Computed values

| crystal | symmetry | functional | result |
|---|---|---|---|
| Na2NiS2 | Cmc21 | r²SCAN + SOC | r2SCAN gap with the coupling 0.90 eV |
| B82 Ni2In | - | r²SCAN | unscreened plasma energy of free electrons 4.25 eV; least unscreened plasma energy over polarisations 3.03 eV; lowest plasmon 12.95 eV; plasmonic quality −ε1/ε2 at 633 nm 0.41; sunlight absorbed by an opaque piece 41 %; daylight through a 10 nm film 44 % |
| La3YBi3 | P213 | r²SCAN+rVV10 | volume 33.1 Å³ per atom |
| NiRh2Te4 | C2/m | r²SCAN | bulk modulus 76 GPa |
| Na2CrF5 | C2/c | HSE | calculated least direct gap 4.94 eV |
| CaIn2GaSn | Cmcm | r²SCAN | colour CIELAB (L*) 92; colour CIELAB (a*) -1; colour CIELAB (b*) 1; colour CIELAB (C*) 1 |
| Rb2TlCaBr5 | P4/mmm | r²SCAN+rVV10 | mean electron mass 0.68 electron masses |
| DyNiAl | P-62m | r²SCAN | states at the Fermi level 0.78 per eV per atom |